Crystal, System, Theory, Result
WBr₅ + H₂O₂ → W(OOH)Br₄ + HBr (gas-phase protonolysis), -, ωB97X-D3(BJ), r(W–O) for the bond formed in the first product 1.90 angstrom; Mayer bond order between the newly bonded W and O atoms in the first product 1.39; Hirshfeld charge of W in the first product 0.45 e; d(H–Br) of the new bond in the second product 1.42 angstrom; Mayer bond order (MBO) of the newly formed H–Br bond in the second product 0.99
the second intermediate in the aqueous cleavage of the W-O bond of WO2(OH)-OWO2OH (a cluster model of WO3) by HF2⁻, "1 further explicit water, etchant at 1 mol/L, a path on which the metal first binds the new group; at this point: with the bond whole and a new group other than water on the metal", B3LYP-D4/C-PCM, distance between the central W and the leaving O 1.958 angstrom